Computed values

When Y3Ru2Au [No. 123] is calculated with PBEsol+DMFT, the largest long-lived d-shell local moment in the paramagnetic state is 0.077 Bohr magnetons, the instantaneous d-shell moment (maximum over sites) is 1.450 Bohr magnetons and the quasiparticle mass enhancement is 1.080.
When Y2Ru2O7 [No. 227] ([001] axis strained uniaxially by -0.5%) is calculated with PBEsol+DMFT, the largest long-lived d-shell local moment in the paramagnetic state is 1.666 Bohr magnetons and the instantaneous d-shell moment (maximum over sites) is 2.071 Bohr magnetons.
We ran PBEsol+DMFT on TiTe3Se [No. 40] and found that its largest long-lived d-shell local moment in the paramagnetic state is 0.131 Bohr magnetons, its instantaneous d-shell moment (maximum over sites) is 1.575 Bohr magnetons and its quasiparticle mass enhancement is 1.108.
When MnPt2Sb [No. 139] (lattice fixed to that of MnRh2Sb) is calculated with PBEsol+DMFT, the largest long-lived d-shell local moment in the paramagnetic state is 3.594 Bohr magnetons and the instantaneous d-shell moment (maximum over sites) is 3.727 Bohr magnetons.
When CuFe2Se4 [No. 12] is calculated with PBEsol+DMFT, the largest long-lived d-shell local moment in the paramagnetic state is 1.908 Bohr magnetons, the instantaneous d-shell moment (maximum over sites) is 2.428 Bohr magnetons and the quasiparticle mass enhancement is 3.410.
We ran PBEsol+DMFT on PrNiSi [No. 129] and found that its largest long-lived d-shell local moment in the paramagnetic state is 0.075 Bohr magnetons, its instantaneous d-shell moment (maximum over sites) is 1.000 Bohr magnetons and its quasiparticle mass enhancement is 1.133.
When NbTaInC [P-3m1] is calculated with PBEsol+DMFT, the largest long-lived d-shell local moment in the paramagnetic state is 0.044 Bohr magnetons, the instantaneous d-shell moment (maximum over sites) is 1.702 Bohr magnetons and the quasiparticle mass enhancement is 1.041.
When MnFe3Si4 [No. 146] (+1.6% (0001) biaxial strain, out-of-plane dimension fixed) is calculated with PBEsol+DMFT, the largest long-lived d-shell local moment in the paramagnetic state is 0.628 Bohr magnetons, the instantaneous d-shell moment (maximum over sites) is 1.927 Bohr magnetons and the quasiparticle mass enhancement is 1.567.
When Mn2CoCd [F-43m] is calculated with PBEsol+DMFT (remark: not the ground state), the largest long-lived d-shell local moment in the paramagnetic state is 3.382 Bohr magnetons and the instantaneous d-shell moment (maximum over sites) is 3.568 Bohr magnetons.
We ran PBEsol+DMFT on Zr4CrN5 [No. 166] and found that its largest long-lived d-shell local moment in the paramagnetic state is 2.422 Bohr magnetons and its instantaneous d-shell moment (maximum over sites) is 2.760 Bohr magnetons.
When VFeCu4 [No. 65] is calculated with PBEsol+DMFT, the largest long-lived d-shell local moment in the paramagnetic state is 0.451 Bohr magnetons, the instantaneous d-shell moment (maximum over sites) is 1.971 Bohr magnetons and the quasiparticle mass enhancement is 1.411.
We ran PBEsol+DMFT on Ti4MnMoNi2 [No. 123] and found that its largest long-lived d-shell local moment in the paramagnetic state is 0.313 Bohr magnetons, its instantaneous d-shell moment (maximum over sites) is 1.935 Bohr magnetons and its quasiparticle mass enhancement is 1.258.
When KPdF6 [R-3m] (-3.6% uniaxial strain along [1-100], other dimensions held) is calculated with PBEsol+DMFT, the largest long-lived d-shell local moment in the paramagnetic state is 0.735 Bohr magnetons and the instantaneous d-shell moment (maximum over sites) is 1.387 Bohr magnetons.
When Co4CuSe8 [No. 216] ([001] axis strained uniaxially by +1.2%) is calculated with PBEsol+DMFT, the largest long-lived d-shell local moment in the paramagnetic state is 0.096 Bohr magnetons, the instantaneous d-shell moment (maximum over sites) is 1.358 Bohr magnetons and the quasiparticle mass enhancement is 1.159.
We ran PBEsol+DMFT on W3VCrN5 [R3m] (remark: not the ground state) and found that its largest long-lived d-shell local moment in the paramagnetic state is 2.694 Bohr magnetons and its instantaneous d-shell moment (maximum over sites) is 2.948 Bohr magnetons.
When SrCo2GeP [No. 42] (chemically ordered, Fmm2) is calculated with PBEsol+DMFT, the largest long-lived d-shell local moment in the paramagnetic state is 0.248 Bohr magnetons, the instantaneous d-shell moment (maximum over sites) is 1.390 Bohr magnetons and the quasiparticle mass enhancement is 1.411.
We ran PBEsol+DMFT on CdCo3O4 [No. 166] and found that its largest long-lived d-shell local moment in the paramagnetic state is 2.881 Bohr magnetons and its instantaneous d-shell moment (maximum over sites) is 2.901 Bohr magnetons.
When NiGe2SeTe2 [I4/mmm] (on the lattice of SnGe2SeTe2) is calculated with PBEsol+DMFT, the largest long-lived d-shell local moment in the paramagnetic state is 0.848 Bohr magnetons, the instantaneous d-shell moment (maximum over sites) is 1.083 Bohr magnetons and the quasiparticle mass enhancement is 3.391.
When TaMnCoRh [No. 119] is calculated with PBEsol+DMFT, the largest long-lived d-shell local moment in the paramagnetic state is 2.237 Bohr magnetons and the instantaneous d-shell moment (maximum over sites) is 2.823 Bohr magnetons.
When Ta2CrFeRu2 [No. 12] ([100] axis strained uniaxially by +1.5%) is calculated with PBEsol+DMFT, the largest long-lived d-shell local moment in the paramagnetic state is 0.961 Bohr magnetons, the instantaneous d-shell moment (maximum over sites) is 2.069 Bohr magnetons and the quasiparticle mass enhancement is 1.548.
We ran PBEsol+DMFT on MgNiGaO4 [No. 74] ((100)-plane biaxial strain: -0.5%) and found that its largest long-lived d-shell local moment in the paramagnetic state is 0.950 Bohr magnetons, its instantaneous d-shell moment (maximum over sites) is 1.361 Bohr magnetons and its quasiparticle mass enhancement is 3.945.
When Co2PdPtNi8 [No. 12] is calculated with PBEsol+DMFT, the largest long-lived d-shell local moment in the paramagnetic state is 1.440 Bohr magnetons, the instantaneous d-shell moment (maximum over sites) is 1.817 Bohr magnetons and the quasiparticle mass enhancement is 2.759.
When Ni2TeSe6 [No. 162] is calculated with PBEsol+DMFT, the largest long-lived d-shell local moment in the paramagnetic state is 0.162 Bohr magnetons, the instantaneous d-shell moment (maximum over sites) is 1.089 Bohr magnetons and the quasiparticle mass enhancement is 1.195.
When Ba2FeNi3P8 [No. 115] is calculated with PBEsol+DMFT, the largest long-lived d-shell local moment in the paramagnetic state is 0.773 Bohr magnetons, the instantaneous d-shell moment (maximum over sites) is 1.816 Bohr magnetons and the quasiparticle mass enhancement is 1.435.
When FeCo [R-3m] (on the lattice of FePt) is calculated with PBEsol+DMFT, the largest long-lived d-shell local moment in the paramagnetic state is 2.541 Bohr magnetons and the instantaneous d-shell moment (maximum over sites) is 2.781 Bohr magnetons.
When RuCo2NiGe2 [No. 156] is calculated with PBEsol+DMFT, the largest long-lived d-shell local moment in the paramagnetic state is 0.297 Bohr magnetons, the instantaneous d-shell moment (maximum over sites) is 1.433 Bohr magnetons and the quasiparticle mass enhancement is 1.626.
We ran PBEsol+DMFT on Pd5AuIn4 [No. 123] (+3% (100) biaxial strain, out-of-plane dimension fixed) and found that its largest long-lived d-shell local moment in the paramagnetic state is 0.014 Bohr magnetons, its instantaneous d-shell moment (maximum over sites) is 0.631 Bohr magnetons and its quasiparticle mass enhancement is 1.006.
We ran PBEsol+DMFT on PtNi2Sn4 [No. 166] and found that its largest long-lived d-shell local moment in the paramagnetic state is 0.041 Bohr magnetons, its instantaneous d-shell moment (maximum over sites) is 0.958 Bohr magnetons and its quasiparticle mass enhancement is 1.112.
We ran PBEsol+DMFT on MoCo4Pt [No. 216] ((001)-plane biaxial strain: +2%) and found that its largest long-lived d-shell local moment in the paramagnetic state is 0.518 Bohr magnetons, its instantaneous d-shell moment (maximum over sites) is 1.805 Bohr magnetons and its quasiparticle mass enhancement is 1.726.
We ran PBEsol+DMFT on Ni9InSn2 [No. 123] and found that its largest long-lived d-shell local moment in the paramagnetic state is 0.173 Bohr magnetons, its instantaneous d-shell moment (maximum over sites) is 1.001 Bohr magnetons and its quasiparticle mass enhancement is 1.670.
We ran PBEsol+DMFT on Rb2VI5Br [No. 107] and found that its largest long-lived d-shell local moment in the paramagnetic state is 1.292 Bohr magnetons, its instantaneous d-shell moment (maximum over sites) is 1.911 Bohr magnetons and its quasiparticle mass enhancement is 3.305.
When Fe6Cu3PdNi2 [No. 123] is calculated with PBEsol+DMFT, the largest long-lived d-shell local moment in the paramagnetic state is 2.338 Bohr magnetons and the instantaneous d-shell moment (maximum over sites) is 2.627 Bohr magnetons.